DFT results

We ran DFT (r2SCAN) on La4C2Br5 (Immm) (relaxed using the r2SCAN functional, a the shortest axis and c the longest) (remark: without dispersion, so weakly bound layers or chains may lie too far apart) and found that its product ρλ of resistivity and mean free path (constant mean free path, along a) is 27.1 ×10⁻¹⁶ Ω m², its product ρλ of resistivity and mean free path (constant mean free path, along b) is 265 ×10⁻¹⁶ Ω m², its product ρλ of resistivity and mean free path (constant mean free path, along c) is 2840 ×10⁻¹⁶ Ω m² and its product ρλ of resistivity and mean free path (constant mean free path, from the conductivity's mean over directions) is 73.0 ×10⁻¹⁶ Ω m². We ran HSE06 (relaxed in HSE06) on oxygen vacancy in amorphous gallium–zinc oxide (Ga:Zn atomic ratio 5:1) (remark: a learned potential made the glass; not checked against measurements; the RPA puts such levels lower in energy) and found that its standard deviation over samples of the transition level (+2/0, between each charge's most stable site) is 0.15 eV. When the reaction O2* → 2 O* on Ru(0001) precovered with 2.9 tmm per nm² (1.02 nm² cell, tmm: trimethylenemethane) is calculated with RPBE//rev-vdW-DF2 (remark: an adsorbed state may be short-lived; no saddle, as the path falls straight to the products; the top lies below the separated reactants or products), the energy of the proposed path's top above the adsorbed reactant is -0.12 eV. We ran rev-vdW-DF2//r2SCAN+rVV10 on HfCl4 adsorbed on a full inhibitor layer of ethanol (bound by EtOH + OH* → C2H5O* + H2O; 4.5 per nm²), less one molecule per cell, on hydroxylated (-111) surface of monoclinic ZrO2, with 4.5 bridging OH groups per nm² (1.33 nm² supercell) (remark: not checked against measurements; includes a rearrangement of the surface) and found that its molecular adsorption energy (negative if bound) is -2.35 eV. We ran r2SCAN+rVV10 on the etch step (*O)3Si(OH) + HCOOH(g) → (*O)2Si(OCHO)(OH) + *OH (HCOOH breaking the Si-O back bond) on α-cristobalite SiO2(101) with 4.9 single silanols per nm² (1.63 nm² cell) and found that its zero-point correction to the activation barrier (from the adsorbed state) is -0.02 eV, its zero-point correction to the transition-state energy (relative to the separated reactants) is 0.04 eV, its zero-point correction to the adsorption energy before reaction is 0.06 eV and its zero-point correction to the reaction energy (from the separated reactants to the product) is 0.05 eV. We ran DFT (PBEsol) on Co_6 cluster on the clean distorted cubic TaN(100) surface (unreacted with the surface) (remark: the same calculation in r2SCAN+rVV10 missed its lab check; the program warned about an electronic state; a soft, vacancy-free slab, unlike the real crystal; the flat form isn't level) and found that its energy of the heaped or upright form less the flat-lying form is 0.01 eV. We ran r2SCAN+rVV10 on layered hexagonal phase of Al0.67Sc0.33N with a gadolinium cation fraction of 16.7%, constrained to stay flat (stress-free, Al24Sc16Gd8N48 SQS supercell, one configuration) and found that its mean Bader charge of Al is 2.49 e, its mean Bader charge of Sc is 1.88 e, its mean Bader charge of Gd is 1.85 e and its mean Bader charge of N is -2.18 e. When the gas-phase reaction Cu(acac)(C2Me2) → Cu(acac) + butyne (C2Me2: 2-butyne, acac: acetylacetonato, butyne: 2-butyne) is calculated with a collision-limit estimate on CCSD(T)//PBE0-D3(BJ) (remark: not checked against measurements), the log10 of an upper bound on the high-pressure rate constant in s⁻¹ (200 °C) is 0.4, the log10 of an upper bound on the high-pressure rate constant in s⁻¹ (300 °C) is 3.6 and the log10 of an upper bound on the high-pressure rate constant in s⁻¹ (400 °C) is 5.8. We ran LAK on r2SCAN+rVV10 geometries on 2H-WS2 (P63/mmc) with N on 6.25% of the S sites (2.3×10²¹ cm⁻³) (bulk layered crystal, periodic array of neutral dopants, at the undoped r2SCAN+rVV10 lattice, no spin-orbit coupling) (remark: not checked against measurements; its carriers are neither clearly free nor bound) and found that its shift of the conduction band edge on doping (aligned at the host's cores) is 0.147 eV, its spectral weight kept by the conduction band edge is 88 % and its share of the conduction band edge on N is 0.7 %. When the reaction Rh(acac)(CO)2* → Rh(acac)(CO)* + CO* on Si-terminated MnP-type RhSi(011) (axes b < a < c) (acac: acetylacetonate) is calculated with harmonic transition-state theory on rev-vdW-DF2 (remark: this method missed its lab check on barriers; a lower path, on which other bonds change too, may exist), the log10 of the forward rate constant in s⁻¹ (200 °C) is 3.3, the log10 of the forward rate constant in s⁻¹ (300 °C) is 5.0, the log10 of the forward rate constant in s⁻¹ (400 °C) is 6.2, the log10 of the backward rate constant in s⁻¹ (300 °C, per site at unit coverages) is 2.2 and the log10 of the reaction probability per collision from the gas (300 °C) is 0.0. When an ordered monolayer of the phosphonic acid C6H6F9O3P (R-PO(OH)2 → RPO3H* + ½ H2, R = 1H,1H,2H,2H-perfluorohexyl) on bare (110)-oriented tungsten surface (2.36 molecules per square nanometre, with 1 in the computational cell) is calculated with rev-vdW-DF2 (remark: not checked against measurements), the reaction energy per molecule (from the uncoated surface and the gas, negative if favourable) is -2.81 eV, the reaction energy per area (from the uncoated surface and the gas, negative if favourable) is -6.6 eV/nm² and the work function of the uncoated surface is 5.06 eV. When a Ti atom occupying a Si lattice site in 3C-SiC (F-43m) (under the most favourable growth conditions for the dopant, Δμ_Ti = -1.97 eV and Δμ_Si = -0.59 eV relative to the elemental phases) is calculated with r2SCAN with HSE06 band edges (remark: the defect may not keep this charge in a larger cell; not checked against measurements), the formation energy with Fermi level at valence band top (charge -1) is 5.37 eV. We ran DFT (r2SCAN) on a Zn atom (neighbours O at 1.93, 1.94 and 1.99 Å; H at 1.72 Å; nearest metal Zn at 2.88 Å; 1.72 Å from the defect) at an O vacancy holding two H (charge 0; as two H on metals; the missing O was bonded to 2 In and 2 Zn; nearest metals Zn at 2.1 Å, In at 2.2 Å, Zn at 2.6 Å, In at 3.2 Å and Ga at 3.4 Å) in InGaZnO4 (amorphous, low density, 5.24 g/cm³) (remark: such values missed their lab check; a learned potential made the glass; includes a lasting rearrangement of the glass) and found that its quadrupole coupling C_Q of ⁶⁷Zn is 16.1 MHz and its field-gradient asymmetry η is 0.85. We ran DFT (r2SCAN) on wurtzite BeO with Zn on 50% of the cation sites (stress-free, one quasi-random Be24Zn24O48 cell) (remark: not checked against measurements) and found that its longitudinal sound speed along c at open circuit is 8.01 km/s. We ran rev-vdW-DF2//r2SCAN+rVV10 on SiMe3(NMe2) adsorbed on GaN(0001), with OH on three in four of the top Ga atoms and H2O on the rest (coverage 0.95 per nm², reacted: SiC5H16N (with H from the surface, unbound)) (remark: not checked against measurements; the slab has an unscreened polarization field; the surface is metastable, as it has a lower form; other products may be lower) and found that its reactive adsorption energy from the gas (negative if exothermic) is -0.78 eV. When CH3C(O)CHC(CH2)O on the silicon-terminated IrSi(011) surface, Miller index referred to axes b < a < c is calculated with RPBE//rev-vdW-DF2 (remark: the same calculation in rev-vdW-DF2 missed its lab check), the formation energy (against CH4(g), H2O(g) and H2(g)) is 5.97 eV. When interstitial As in B4C (Cm) is calculated with DFT (r2SCAN) (remark: the spin is unsure; a lower state may be missing), the unpaired electrons (charge -1) is 0.0 and the unpaired electrons (charge -3) is 0.0. We ran r2SCAN with a full core hole on an O atom (neighbours Ga at 1.84 Å (which has 4 O), In at 2.08 Å (5 O), In at 2.10 Å (5 O)) in amorphous indium gallium oxide with an atomic In:Ga ratio of 1:1 (undefected host, quenched structure no. 3, broadening width 1 eV, energies corrected to reproduce the experimental peak in ZnO) (remark: not checked against measurements; a learned potential made the glass) and found that its peak cross-section of the O K-edge absorption (1st of 3 peaks) is 0.82 Mb, its peak cross-section of the O K-edge absorption (2nd of 3 peaks) is 0.94 Mb and its peak cross-section of the O K-edge absorption (3rd of 3 peaks) is 0.37 Mb. We ran transition-state theory on HSE06-D3(BJ)//r2SCAN+rVV10 on acetylacetone (enol) adsorbed on beta-Si3N4 (0001) with 6.0 OH and 6.0 NH groups per nm² (1.50 nm² supercell) (remark: not checked against measurements; the slab has a lower form) and found that its Arrhenius activation energy of molecular desorption (250 °C) is 0.66 eV, its log10 of the rate constant of molecular desorption in s⁻¹ (150 °C) is 9.3, its log10 of the rate constant of molecular desorption in s⁻¹ (250 °C) is 10.8, its log10 of the rate constant of molecular desorption in s⁻¹ (350 °C) is 11.8 and its log10 of the rate constant of molecular desorption in s⁻¹ (450 °C) is 12.5. When one He atom in a-ZrSiO4 (transition state for passage through the bottleneck of one cell (ring of 3 Zr, 2 Si and 5 O), centred 1.99 Å from the nearest atom of the undeformed glass, tightest contact He to O at 2.15 Å) is calculated with r2SCAN+rVV10 (remark: a learned potential made the glass), the Bader charge of He is -0.03 e, the largest displacement of an atom of the glass is 0.17 Å and the strain energy of the glass is 0.13 eV. We ran PBE0-D3(BJ)//ωB97X-D3(BJ) on the gas-phase dissociative electron attachment e⁻ + AlMe2(GeH3) → AlMe2⁻ + GeH3 (remark: not checked against measurements) and found that its thermochemical threshold energy at 0 K is 2.13 eV. When an O atom (neighbours Ga at 1.81 Å (which has 4 O), In at 2.08 Å (6 O), In at 2.24 Å (5 O); 3.18 Å from the defect) at interstitial H (charge -1; as H on metal; nearest metals In at 1.7 Å, In at 3.1 Å, In at 3.3 Å, Ga at 3.6 Å and Zn at 3.7 Å) in a-InGaZnO (In:Ga:Zn = 3:1:2) is calculated with HSE06 on r2SCAN geometries (remark: such values missed their lab check; a learned potential made the glass; usually not the lowest form at this charge), the quadrupole coupling C_Q of ¹⁷O is 3.69 MHz and the field-gradient asymmetry η is 0.48. When gaseous IrO2(OH)2⁻ (singlet, anion of: dihydroxodioxoiridium) is calculated with ωB97X-D3(BJ), the shortest Ir-O distance (center to ligand) is 1.700 Å, the longest Ir-O distance (center to ligand) is 2.008 Å, the smallest O-Ir-O angle is 90 degrees and the largest O-Ir-O angle is 180 degrees. When an O atom (bonded to 3 Ga; 3.13 Å from the defect) at an O vacancy (charge 0; the missing O was bonded to 2 Ga and 1 Zn; nearest metals Zn at 1.6 Å, Ga at 1.6 Å, Ga at 1.6 Å, Ga at 3.1 Å and Ga at 3.3 Å) in a-InGaZnO (In:Ga:Zn = 1:2:1) is calculated with HSE06 on r2SCAN geometries (remark: such values missed their lab check; a learned potential made the glass), the quadrupole coupling C_Q of ¹⁷O is 4.84 MHz. When the removal of one surface atom as GeH2Br(g) on clean p(2×2)-reconstructed Ge(100) surface with asymmetric (buckled) dimers after uptake of 6.3 HBr/nm² (1.28 nm² surface cell) is calculated with r2SCAN+rVV10 (remark: not checked against measurements; a rebuilt layer, which a real surface needn't reach; an upper bound), the removal energy (at the easiest site found, with any ligands taken from the surface) is 2.75 eV. We ran ωB97M-V/C-PCM//B3LYP-D4 on Si(OH)3–NHCH3 + H2O (aqueous Si–N cleavage, SiCN cluster model) (model with 3 extra explicit waters, reacting associatively in pure water) (remark: this method missed its lab check; the change with temperature is unreliable; ωB97M-V's Si-N barriers are far below those from measured etch rates) and found that its log10 of the Eyring rate per bond in s⁻¹ (80 °C, in pure water) is 3.6 and its log10 of the Eyring rate per bond in s⁻¹ (160 °C, in pure water) is 3.5. When an O atom (bonded to 4 In; 2.85 Å from the defect) at interstitial H (charge +1; as a hydroxyl; nearest metals In at 2.3 Å, Zn at 2.5 Å, In at 2.6 Å, In at 2.6 Å and In at 2.9 Å) in amorphous In-Zn oxide (In:Zn = 1:1) is calculated with DFT (r2SCAN) (remark: not checked against measurements; a learned potential made the glass; without the cell's charged background, about 0.2 eV higher per unit of positive charge; with the core hole its sign may differ), the initial-state O 1s binding-energy shift (relative to its element's mean in the defect-free film) is 0.18 eV and the initial-state O 1s binding-energy shift (relative to the same atom without the defect) is 0.03 eV. When the aqueous cleavage of the Si-H bond of Si(OSiH3)3-H (a cluster model of silicon's native oxide) by two HF (3 further explicit waters, etchant at 1 mol/L, its parts already together, associative path) is calculated with ωB97M-V/C-PCM//B3LYP-D4 (remark: this method missed its lab check), the Gibbs energy barrier at 25 °C (largest rise from the reactants or any minimum reached first) is 105.8 kJ/mol and the log10 of the Eyring rate per bond in s⁻¹ (25 °C, 1 mol/L of preassociated etchant) is -5.7. When a C atom (bonded to 3 H and Pt; 6.3 Å above the adsorbate-free surface's top heavy atom) of intact adsorbed Pt(MeCp)Me3 on bare CoSi2(111), ending in a Si-Co-Si trilayer (coverage 0.91 per nm²) is calculated with RPBE ΔSCF on r2SCAN+rVV10 geometries (remark: its lab check passed, but had no case like this; a charge-transfer final state, so the main line may lie higher), the core-level C 1s binding energy (from the Fermi level, calibrated to one measured line) is 284.21 eV. When gaseous Rh(OH) (name: hydroxorhodium) is calculated with binary-encounter-Bethe (BEB) theory on Hartree-Fock orbitals with an ωB97M-V threshold (remark: not checked against measurements; Hartree-Fock's electronic state may differ from DFT's), the peak total electron-impact ionization cross section is 8.10 Å² and the electron energy at the peak of the ionization cross section is 82 eV. We ran r2SCAN+rVV10//rev-vdW-DF2 on the SiHN(C(CH3)(NCH(CH3)2))(CH(CH3)2) adsorbate on the (111) face of copper (remark: the same calculation in rev-vdW-DF2 missed its lab check) and found that its formation energy (against CH4(g), NH3(g), SiH4(g) and H2(g)) is 6.12 eV. We ran ωB97M-V//r2SCAN+rVV10 on the reaction Ga(CH3)3(g) + NH2* → NH(Ga(CH3)2)* + CH4(g) (exchange with a surface group; the two bonds swap partners) at a surface Al atom on otherwise H-covered AlN(0001) (H on three top atoms in four, a neighbouring Al bears H, 1.00 nm² cell) (remark: not checked against measurements; the surface rearranged as it relaxed) and found that its adsorption energy before reaction (negative if bound) is -0.56 eV, its reaction energy (from the separated reactants to the separated products) is -1.28 eV, its reaction energy (from the separated reactants to the adsorbed products, before desorption) is -1.84 eV and its desorption energy of the gaseous product is 0.57 eV.